Calculated properties

We ran DFT-r2SCAN on the cesium lithium thorium oxide CsLiThO3 in Cmcm, #63 and found that its number of 2p electrons per oxygen atom in filled states is 4.9 and its normalized first moment of the occupied O 2p projected density of states about the VBM is -1.41 eV.

We ran DFT-r2SCAN on CrPd2Pt5 in I4/mmm and found that its number of 3d electrons per chromium atom in filled states is 4.8, its mean energy of the filled chromium 3d states measured from the Fermi level is -2.23 eV, its number of 4d electrons per palladium atom in filled states is 9.3, its mean energy of the filled palladium 4d states measured from the Fermi level is -2.68 eV, its number of 5d electrons per platinum atom in filled states is 8.9 and its mean energy of the filled platinum 5d states measured from the Fermi level is -3.52 eV.

We ran DFT-r2SCAN on Ir3Ge4 in C2/m and found that its number of 5d electrons per iridium atom in filled states is 8.1, its mean energy of the filled iridium 5d states measured from the Fermi level is -3.07 eV, its number of 4s electrons per germanium atom in filled states is 1.5, its mean energy of the filled germanium 4s states measured from the Fermi level is -8.82 eV, its number of 4p electrons per germanium atom in filled states is 2.5 and its mean energy of the filled germanium 4p states measured from the Fermi level is -3.72 eV.

When C3H6ClN3 in P21/c, #14 is calculated with r2SCAN+rVV10, the number of 2p electrons per carbon atom in filled states is 2.7, the normalized first moment of the occupied C 2p projected density of states about the VBM is -4.93 eV, the number of 1s electrons per hydrogen atom in filled states is 0.6, the normalized first moment of the occupied H 1s projected density of states about the VBM is -6.69 eV, the number of 2p electrons per nitrogen atom in filled states is 3.5 and the normalized first moment of the occupied N 2p projected density of states about the VBM is -5.43 eV.

When the cesium nickel palladium sulfide Cs2Ni2PdS4 in Fmmm, #69 is calculated with r2SCAN+rVV10, the number of 5p electrons per cesium atom in filled states is 6.0, the normalized first moment of the occupied Cs 5p projected density of states about the VBM is -8.76 eV, the number of 3d electrons per nickel atom in filled states is 8.7, the normalized first moment of the occupied Ni 3d projected density of states about the VBM is -1.36 eV, the number of 4d electrons per palladium atom in filled states is 8.9 and the normalized first moment of the occupied Pd 4d projected density of states about the VBM is -2.80 eV.

We ran DFT-r2SCAN on Y3SnN in Cmcm and found that its number of 2p electrons per nitrogen atom in filled states is 4.1 and its mean energy of the filled nitrogen 2p states measured from the Fermi level is -3.73 eV.

When C20H17GeN in P-1, #2 is calculated with r2SCAN+rVV10, the number of 4p electrons per germanium atom in filled states is 1.8, the normalized first moment of the occupied Ge 4p projected density of states about the VBM is -2.59 eV, the number of 2p electrons per carbon atom in filled states is 2.9 and the normalized first moment of the occupied C 2p projected density of states about the VBM is -3.78 eV.

We ran DFT-r2SCAN on the cobalt nickel boride CoNiB in Fdd2, #43 and found that its number of 3d electrons per cobalt atom in filled states is 7.9, its mean energy of the filled cobalt 3d states measured from the Fermi level is -2.20 eV, its number of 3d electrons per nickel atom in filled states is 8.8, its mean energy of the filled nickel 3d states measured from the Fermi level is -1.99 eV, its number of 2p electrons per boron atom in filled states is 2.7 and its mean energy of the filled boron 2p states measured from the Fermi level is -4.39 eV.

When the strontium cobalt nitride Sr2CoN2 in I4/mmm, #139 is calculated with DFT-r2SCAN, the number of 3d electrons per cobalt atom in filled states is 7.2, the normalized first moment of the occupied Co 3d projected density of states about the VBM is -2.94 eV, the number of 2p electrons per nitrogen atom in filled states is 4.6 and the normalized first moment of the occupied N 2p projected density of states about the VBM is -1.72 eV.

We ran DFT-r2SCAN on Hg2P3Cl in C2/c, #15 and found that its number of 5d electrons per mercury atom in filled states is 9.9, its normalized first moment of the occupied Hg 5d projected density of states about the VBM is -6.75 eV, its number of 3p electrons per phosphorus atom in filled states is 3.6, its number of 3p electrons per chlorine atom in filled states is 5.7 and its normalized first moment of the occupied Cl 3p projected density of states about the VBM is -2.27 eV.

We ran DFT-r2SCAN on SrRh2GeAs in I4mm, #107 and found that its number of 4s electrons per arsenic atom in filled states is 1.6, its mean energy of the filled arsenic 4s states measured from the Fermi level is -12.16 eV, its number of 4p electrons per arsenic atom in filled states is 3.7 and its mean energy of the filled arsenic 4p states measured from the Fermi level is -4.39 eV.

When Y2Pt3In5 intermetallic in Cmc21, #36 is calculated with DFT-r2SCAN, the number of 5p electrons per indium atom in filled states is 2.1 and the mean energy of the filled indium 5p states measured from the Fermi level is -3.23 eV.

We ran DFT-r2SCAN on the calcium platinum phosphide CaPtP in Pmc21, #26 and found that its number of 5d electrons per platinum atom in filled states is 9.0, its mean energy of the filled platinum 5d states measured from the Fermi level is -4.17 eV, its number of 3p electrons per phosphorus atom in filled states is 4.2 and its mean energy of the filled phosphorus 3p states measured from the Fermi level is -4.01 eV.

When Pt3O4 (platinum(II,IV) oxide) in Pm-3n, #223 is calculated with DFT-r2SCAN, the number of 5d electrons per platinum atom in filled states is 8.0, the mean energy of the filled platinum 5d states measured from the Fermi level is -3.43 eV, the number of 2p electrons per oxygen atom in filled states is 4.9 and the mean energy of the filled oxygen 2p states measured from the Fermi level is -4.73 eV.

We ran DFT-r2SCAN on LiTlZrF6 in P-31c and found that its number of 2p electrons per fluorine atom in filled states is 5.6 and its normalized first moment of the occupied F 2p projected density of states about the VBM is -2.71 eV.

We ran DFT-r2SCAN on Hf4GePN2 in P-6m2, #187 and found that its number of 5d electrons per hafnium atom in filled states is 2.8, its mean energy of the filled hafnium 5d states measured from the Fermi level is -3.69 eV, its number of 4s electrons per germanium atom in filled states is 1.4, its mean energy of the filled germanium 4s states measured from the Fermi level is -9.12 eV, its number of 4p electrons per germanium atom in filled states is 2.9 and its mean energy of the filled germanium 4p states measured from the Fermi level is -3.27 eV.

We ran DFT-r2SCAN on HfTiMoAl intermetallic in P4mm, #99 and found that its number of 5d electrons per hafnium atom in filled states is 3.0, its mean energy of the filled hafnium 5d states measured from the Fermi level is -1.94 eV, its number of 3d electrons per titanium atom in filled states is 2.8, its mean energy of the filled titanium 3d states measured from the Fermi level is -1.50 eV, its number of 4d electrons per molybdenum atom in filled states is 5.4 and its mean energy of the filled molybdenum 4d states measured from the Fermi level is -1.71 eV.

When CaNiCu intermetallic in Imma, #74 is calculated with DFT-r2SCAN, the number of 3d electrons per nickel atom in filled states is 9.1, the mean energy of the filled nickel 3d states measured from the Fermi level is -1.52 eV, the number of 3d electrons per copper atom in filled states is 9.8 and the mean energy of the filled copper 3d states measured from the Fermi level is -3.27 eV.

We ran DFT-r2SCAN on the potassium lutetium vanadium oxide K3LuV2O8 in P-3m1, #164 and found that its number of 3p electrons per potassium atom in filled states is 6.0, its normalized first moment of the occupied K 3p projected density of states about the VBM is -11.36 eV, its number of 5d electrons per lutetium atom in filled states is 1.2, its normalized first moment of the occupied Lu 5d projected density of states about the VBM is -2.58 eV, its number of 4f electrons per lutetium atom in filled states is 14 and its normalized first moment of the occupied Lu 4f projected density of states about the VBM is -1.37 eV.

We ran r2SCAN+rVV10 on PtTeICl in P21/m and found that its number of 5d electrons per platinum atom in filled states is 8.8, its normalized first moment of the occupied Pt 5d projected density of states about the VBM is -3.78 eV, its number of 5s electrons per tellurium atom in filled states is 1.9, its normalized first moment of the occupied Te 5s projected density of states about the VBM is -11.66 eV, its number of 5p electrons per tellurium atom in filled states is 3.6 and its normalized first moment of the occupied Te 5p projected density of states about the VBM is -4.18 eV.

When V3C2As in P63/mmc is calculated with DFT-r2SCAN, the number of 3d electrons per vanadium atom in filled states is 3.9, the mean energy of the filled vanadium 3d states measured from the Fermi level is -3.26 eV, the number of 2p electrons per carbon atom in filled states is 3.3, the mean energy of the filled carbon 2p states measured from the Fermi level is -4.70 eV, the number of 4s electrons per arsenic atom in filled states is 1.6 and the mean energy of the filled arsenic 4s states measured from the Fermi level is -12.04 eV.

We ran r2SCAN+rVV10 on Pt3RhTe8 in R-3m and found that its number of 5d electrons per platinum atom in filled states is 8.8, its mean energy of the filled platinum 5d states measured from the Fermi level is -4.11 eV, its number of 4d electrons per rhodium atom in filled states is 8.3, its mean energy of the filled rhodium 4d states measured from the Fermi level is -2.67 eV, its number of 5s electrons per tellurium atom in filled states is 1.9 and its mean energy of the filled tellurium 5s states measured from the Fermi level is -11.57 eV.

We ran DFT-r2SCAN on ErPt3 intermetallic in Pm-3m, #221 and found that its number of 5d electrons per erbium atom in filled states is 2.3, its mean energy of the filled erbium 5d states measured from the Fermi level is -3.44 eV, its number of 5d electrons per platinum atom in filled states is 9.0 and its mean energy of the filled platinum 5d states measured from the Fermi level is -3.09 eV.

We ran DFT-r2SCAN on V6CrSn intermetallic in Pm-3, #200 and found that its number of 3d electrons per vanadium atom in filled states is 4.0, its mean energy of the filled vanadium 3d states measured from the Fermi level is -1.56 eV, its number of 3d electrons per chromium atom in filled states is 5.0, its mean energy of the filled chromium 3d states measured from the Fermi level is -1.99 eV, its number of 5s electrons per tin atom in filled states is 1.3 and its mean energy of the filled tin 5s states measured from the Fermi level is -8.82 eV.